Calculated properties

According to B3LYP-D4/C-PCM with 12 explicit outer waters, [Pd(H2O)4]²⁺ dissolved in water (square planar, singlet) (remark: a structure keeps a stray imaginary mode) has a mean bond length from Pd to water of 2.038 Å, a mean number of hydrogen bonds donated to the outer waters of 8 and a mean number of hydrogen bonds accepted from the outer waters of 2.